Task: estimate the r²SCAN+rVV10 result for the polar Pca2₁ phase of ZrO2 with 6.25 cat.% La and compensating vacancies on 1.56% of O sites (lattice-matched to the polar phase's (111) plane under -3% biaxial strain, own minimum-energy orientation, cation disorder from a single Zr30La2O63 SQS).
Answer: mean Bader charge of La 2.14 e, mean Bader charge of Zr 2.68 e and mean Bader charge of O -1.34 e